* α-quartz SiO$_2$, V$_\text{Si}$-V$_\text{O}$, charge -1, spin 1/2, about C1 symmetry, nucleus: O with 2 Si at 1.67 Å, part of the defect, 2.77 Å from the atom with the most spin: HSE06 ¹⁷O isotropic hyperfine coupling constant 1.13 MHz, anisotropic ¹⁷O hyperfine coupling constant b (A∥ = a + 2b) -0.23 MHz, ¹⁷O quadrupole coupling constant -8.12 MHz, EFG asymmetry parameter η 0.10, atomic spin population (Voronoi partitioning) -0.001 electrons
* monoclinic HfO2 (P21/c), Mo on Hf's site, charge +1, spin 1/2, about C1 symmetry, nucleus: O with 1 Mo at 1.89 Å and 2 Hf at 2.16 to 2.20 Å, 1.89 Å from the atom with the most spin: HSE06 ¹⁷O isotropic hyperfine coupling constant 3.53 MHz, anisotropic ¹⁷O hyperfine coupling constant b (A∥ = a + 2b) -7.42 MHz, ¹⁷O quadrupole coupling constant 3.10 MHz, EFG asymmetry parameter η 0.66, atomic spin population (Voronoi partitioning) 0.024 electrons, atomic p spin population ρ$_p$ (PAW sphere) 0.001 electrons
* theta-Al$_2$O$_3$, V$_\text{O}$-V$_\text{Al}$, charge +1, spin 1, on the Al site with 4 O at a mean 1.77 Å and the O site with 3 Al at a mean 1.83 Å, about C1 symmetry, nucleus: O with 3 Al at 1.79 to 1.93 Å, 3.07 Å from the atom with the most spin: HSE06 ¹⁷O isotropic hyperfine coupling constant -25.2 MHz, anisotropic ¹⁷O hyperfine coupling constant b (A∥ = a + 2b) -40.5 MHz, ¹⁷O quadrupole coupling constant -6.93 MHz, EFG asymmetry parameter η 0.40, atomic spin population (Voronoi partitioning) 0.494 electrons, s-projected spin magnetization within the atom's PAW sphere 0.010 electrons
* monoclinic ZrO$_2$, V$_\text{O}$-V$_\text{O}$, charge +1, spin 1/2, on the O site with 4 Zr at a mean 2.21 Å and the O site with 3 Zr at a mean 2.09 Å, about C1 symmetry, nucleus: O with 3 Zr at 2.06 to 2.12 Å, 3.63 Å from the atom with the most spin: HSE06 ¹⁷O isotropic hyperfine coupling constant -7.32 MHz, anisotropic ¹⁷O hyperfine coupling constant b (A∥ = a + 2b) -2.74 MHz, ¹⁷O quadrupole coupling constant 0.75 MHz, EFG asymmetry parameter η 0.70, atomic spin population (Voronoi partitioning) 0.039 electrons, s-projected spin magnetization within the atom's PAW sphere 0.001 electrons
* InGaZnO4 (P2/m), Al on Ga's site next to a vacancy of Zn, Ga and Zn ordered in rows, charge -1, spin 1/2, about C1 symmetry, nucleus: O with 2 Ga at 1.87 to 2.15 Å and 2 Zn at 2.00 to 2.03 Å, 2.54 Å from the atom with the most spin: HSE06 (remark: this charge is never the stable one) ¹⁷O isotropic hyperfine coupling constant -10.2 MHz, anisotropic ¹⁷O hyperfine coupling constant b (A∥ = a + 2b) -12.7 MHz, ¹⁷O quadrupole coupling constant -2.74 MHz, EFG asymmetry parameter η 0.20, atomic spin population (Voronoi partitioning) 0.069 electrons, s-projected spin magnetization within the atom's PAW sphere 0.002 electrons
* ordered Hf$_{0.5}$Zr$_{0.5}$O$_2$ (Pc, monoclinic), point defect Fe$_\text{Hf}$, polar orthorhombic phase, Hf and Zr in alternate (001) planes, charge -1, spin 5/2, about C1 symmetry, nucleus: O with 1 Fe at 2.10 Å, 2 Zr at 2.13 to 2.29 Å and 1 Hf at 2.23 Å, 2.1 Å from the atom with the most spin: PBEsol on HSE06 geometries ¹⁷O isotropic hyperfine coupling constant -8.90 MHz, anisotropic ¹⁷O hyperfine coupling constant b (A∥ = a + 2b) -2.29 MHz, ¹⁷O quadrupole coupling constant 1.11 MHz, atomic spin population (Voronoi partitioning) 0.100 electrons
* beta-Ga$_2$O$_3$ (C2/m, monoclinic), O$_\text{i}$-O$_\text{i}$, charge -1, spin 1/2, about Ci symmetry, nucleus: O with 4 Ga at 1.98 to 2.13 Å, 2.34 Å from the atom with the most spin, mean of 2 alike: DD-PBE0 on HSE06 geometries (remark: this charge is never the stable one) ¹⁷O isotropic hyperfine coupling constant -16.1 MHz, anisotropic ¹⁷O hyperfine coupling constant b (A∥ = a + 2b) -6.43 MHz, ¹⁷O quadrupole coupling constant -1.37 MHz, atomic spin population (Voronoi partitioning) 0.034 electrons
* wurtzite ZnO, H$_\text{i}$-V$_\text{Zn}$, charge 0, spin 1/2, about C1 symmetry, nucleus: O with 3 Zn at 2.00 to 2.01 Å, with the most spin: r²SCAN on HSE06 geometries (remark: in a test radical the isotropic part was over 25% off the all-electron value) ¹⁷O isotropic hyperfine coupling constant -59.2 MHz, anisotropic ¹⁷O hyperfine coupling constant b (A∥ = a + 2b) -72.3 MHz